compound & symmetry & system & method & remark & result \\
\hline
Ba$_2$Pt$_6$GaAs & R$\bar{3}$m, No. 166 & - & r2SCAN+SOC & doubtful: it includes the strain energy of another functional's geometry & formation energy -0.7 eV per atom \\
Sr3TaTi2O9 & P-3m1 & neutral Sr vacancy (site 1 of 2), 30-atom cell, from the pure elements & DFT (LDA) & doubtful: it includes the strain energy of another functional's geometry & formation energy 4.6 eV \\
fluorite-type PtSn$_2$ & Fm$\bar{3}$m, No. 225 & (110)-oriented surface, thickness t = 9.1 Å & DFT-PBEsol & doubtful & work function 4.5 eV \\
Mg3CdZn4O8 & P3m1 & neutral O vacancy (site 6 of 8), 48-atom cell, from the pure elements & DFT-r2SCAN & - & formation energy 5.1 eV \\
PdLi$_{2}$I$_{6}$ & P-31m & - & HISS+SOC & - & computed smallest direct gap 1.155 eV \\
Hf$_3$Zr$_3$B$_3$N$_2$ & Cm, No. 8 & - & PET-OMat-S (machine-learned potential) & - & transverse speed of sound in a polycrystal 3.436 km/s; elastic Debye temperature 464.6 K \\
ordered Hf$_{0.5}$Zr$_{0.5}$Ag & P4mm, No. 99 & (110)-oriented surface, thickness t = 9.7 Å & DFT-PBEsol & - & work function 4.2 eV \\
Ta3Mn & P4/mmm & - & DFT-HSE06 & - & computed band gap 0.0 eV \\
Sr$_2$ZrAlO$_6$ & Fm$\bar{3}$m, No. 225 & titanium-for-zirconium substitution, 1 of 4 replaced & WC & - & density of states within about 0.4 eV of the Fermi level 0.469 states/eV per atom; largest spin moment on one atom 0.004 μB \\
Sc$_3$Sb$_2$S & P$\bar{3}$m1, No. 164 & - & DFT-r2SCAN & - & lattice constant a 3.982 Å; lattice constant c 9.909 Å; density 5.010 g/cm³; mean distance to the nearest neighbour 2.801 Å; shortest distance between two atoms 2.704 Å \\
SC16 gallium(III) arsenide & Pa$\bar{3}$, No. 205 & iridium-for-gallium substitution, 1 of 16 replaced & LAK & doubtful: it includes the strain energy of another functional's geometry & substitution energy 1.7 eV \\
ZrPtS$_2$Se$_2$ & P$\bar{3}$m1, No. 164 & arsenic-for-selenium substitution, 1 of 8 replaced & HSE06+D3(BJ) & - & substitution energy 1.0 eV \\
InSbS & Pm, No. 6 & - & HSE06+D3 & - & hole mass (harmonic mean over directions) 1.140 m_e \\
Zr$_4$Co$_7$Ge$_3$Si$_3$ & R3m, No. 160 & neutral cobalt vacancy (6-fold site), 34-site supercell, all Δμ = 0 relative to the elemental phases & BEEF-vdW & doubtful: it includes the strain energy of another functional's geometry & formation energy 2.7 eV \\
WAlO$_4$ & C2/m, No. 12 & vanadium-for-tungsten substitution, 1 of 6 replaced & DFT-r2SCAN & - & net spin moment of the cell 1 μB; largest spin moment on one atom 0.811 μB \\
Mg4Pt2PdAu & R-3m & (10-10) surface, 3.9 Å film & DFT-HSE06 & - & work function 3.8 eV \\